Computed values

With r²SCAN on r²SCAN+rVV10 geometries, we obtain for a surface Ru atom (bonded to O and 9 Ru, and to Cl of the adsorbate; 1.1 Å below the adsorbate-free surface's top heavy atom; one of 6 alike) beside reacted GaCl3 (split into ClGa (on Ru) and 2 × Cl (on Ru)) on Ru(0001) surface with a 1/4 ML p(2×2) oxygen adlayer in hcp hollow sites (coverage 0.99 per nm²) (remark: other products may be lower) a Bader charge of Ru (ground state) of 0.35 e, a Bader charge of Ru (with the core hole, counting its charge) of 0.02 e and a range of the initial-state Ru 3d5/2 shifts over the like atoms (highest less lowest) of 0.05 eV.

Calculations on a surface Ru atom (bonded to H, 6 Al and 4 Ru, and to C of the adsorbate; 0.1 Å above the adsorbate-free surface's top heavy atom) beside reacted AlMe2(OiPr) (split into C4H10AlO (on Al and Ru) and CH3 (on Ru)) on pristine RuAl(110) (coverage 1.00 per nm²) with r²SCAN on r²SCAN+rVV10 geometries (remark: other products may be lower) yield a Bader charge of Ru (ground state) of -1.62 e and a Bader charge of Ru (with the core hole, counting its charge) of -1.48 e.